First-principles data

monoclinic TiSn2PtSe8 (P2/m) / r2SCAN+rVV10 (remark: doubtful: it includes the strain energy of another functional's geometry) / E_f -0.61 eV/atom
tetragonal EuCuSF (P4/nmm), ε_[001] = +2%, uniaxial / LDA / largest single-site spin moment (m_max) 6.739 Bohr magnetons
MgHg2Zn3Te6 (P3m1), -3.6% biaxial strain in the (10-10) plane / GGA-PBEsol / E_strain 19.07 meV atom⁻¹ / avg. in-plane stress (+ = tension) -2.688 GPa
tetragonal Ba2OsP2 (I4/mmm), at p = 3 GPa / GGA-PBEsol / largest single-site spin moment (m_max) 0.256 Bohr magnetons
monoclinic C14H8O2 (P21/c), at p = 1.5 GPa / r2SCAN+D3(BJ) / m_e* 2.35 m_0
HfZr3VO10 (R3m) / SevenNet-0 (machine-learned potential) (remark: without LO-TO splitting) / highest phonon wavenumber at q = 0 (without LO–TO splitting) 591 1/cm
trigonal BaSbAsO6 (P312) / r²SCAN / m_e* 0.45 m_0
h-BN-type ZnO (P63/mmc) / GGA-PBEsol / volumetric mass density 5.941 g/cm3 / average nearest-neighbor distance 1.975 Å / lattice parameter along the a axis 3.421 Å / lattice parameter c 4.489 Å / mean bond length between the O site and its 3 nearest neighbours 1.975 Å; vs experimental value: ZnO (zincite, P63mc): density 5.6 g/cm³ (synthetic)